amorphous multicomponent oxide with In, Ga and Zn cations in a mole ratio of 2:1:1, O atom (neighbours Ga at 1.86 Å (which has 4 O), Ga at 1.97 Å (5 O), In at 2.11 Å (6 O); 2.4 Å from the defect) at an O vacancy (charge 0; the missing O was bonded to 2 Ga and 1 Zn; nearest metals Zn at 1.5 Å, Ga at 1.6 Å, Ga at 2.3 Å, Ga at 2.5 Å and Ga at 3.4 Å), broadening width 1 eV, energies corrected to reproduce the experimental peak in ZnO
functional: r2SCAN with a full core hole
remark: such values missed their lab check; a learned potential made the glass
onset energy of the oxygen K-edge NEXAFS spectrum at the 0.25 Mb level: 531.66 eV
intensity-weighted mean energy of the O K-edge absorption (528–548 eV): 539.01 eV
photon energy of the 1st of 3 absorption maxima at the oxygen K edge: 534.7 eV
O K-edge NEXAFS peak energy (2nd peak out of 3): 540.3 eV
hν at O K-edge XAS peak 3 of 3: 545.6 eV

rutile GeO2 [P42/mnm], vacancy of Ge, charge -2, spin 1, about Ci symmetry, nucleus: Ge with 6 O at 1.77 to 1.95 Å, 3.5 Å from the atom with the most spin, mean of 2 alike
functional: r2SCAN on HSE06 geometries
⁷³Ge quadrupolar coupling constant: 44.7 MHz
∫(ρ↑ − ρ↓) dV over the atom's Voronoi cell: -0.001 electrons

grain-boundary In in bcc Mo, S3 (112)[1-10] symmetric tilt boundary, one solute per 0.73 nm² of boundary area
functional: r²SCAN
remark: not checked against measurements
solute energy at the most stable free-surface site on either side of the fracture, relative to substitutional solution in bulk Mo (negative = segregates): -2.29 eV

isolated neutral C–I diatomic system, lowest electronic state found, unrestricted calculation
functional: scalar-relativistic r2SCAN
⟨S**2⟩ at r = 0.5 Å: 3.75
⟨S**2⟩ at r = 0.6 Å: 3.75
⟨S**2⟩ at r = 0.7 Å: 0.76
⟨S**2⟩ at r = 0.8 Å: 3.76
⟨S**2⟩ at r = 0.9 Å: 3.76
⟨S**2⟩ at r = 1 Å: 3.76

antipolar orthorhombic (Pbca) ZrO2 with Ce on 6.25% of the cation sites, clamped to the polar phase's (111) plane at +3% biaxial strain, in its own lowest orientation, one quasi-random Zr30Ce2O64 cell
functional: HSE06 on r2SCAN+rVV10 geometries
remark: not checked against measurements
HOMO energy relative to the polar Pca2_1 film, anion-aligned: -0.02 eV
CBO with respect to the polar Pca21 film, aligned at the anions: -0.12 eV

amorphous Al2O3, reaction Al-O + HF → Al-F + H-O of one molecule with one Al-O bond, at one 1.85 Å bond picked for a low transition state, with the attacked Al bonded to 5 O, and the leaving O to 3 Al at angles of 92° and 145° to the bond
functional: PBE0-D3(BJ) on r2SCAN+rVV10 geometries
remark: the same calculation in r2SCAN+rVV10 missed its lab check on reaction energies; a learned potential made the glass; the search is unsure in glasses with a metal; the attacked bond doesn't fully break
energy of reaction from the separated gas molecule and glass, negative when energetically favored: -0.53 eV

Ru substituting for Cu at the Σ5 (310)[001] symmetric tilt grain boundary in θ-CuAl2, one solute atom per 0.91 nm²
functional: r²SCAN
remark: not checked against measurements
solute binding energy at the most stable site relative to a substitutional site in bulk CuAl2, negative if bound: -0.01 eV

Ruddlesden-Popper Sr3Ti2O7 with 1 Hf for Ti in 2 formula units, stress-free, space group C2, the ideal Ruddlesden-Popper cell's axes a ≤ b, single domain at 0 K and fixed strain
functional: LDA
remark: the same calculation in r2SCAN+rVV10 missed its lab check; the cell is polar, so this may be a frozen ferroelectric's response; its symmetry isn't settled
smallest eigenvalue of the static dielectric tensor: 25.2
intermediate principal static relative permittivity: 118
ε_static (largest eigenvalue): 123